DFT results

Formula	Space group	Method	Formation energy [eV per atom]	expt.
R-niobium pentoxide	-	r²SCAN0	-2.92	Nb2O5 (phase not stated): formation enthalpy -455.2 kcal/mol (298 K, combustion calorimetry)
YTe3	Cmcm	rev-vdW-DF2	-0.96	-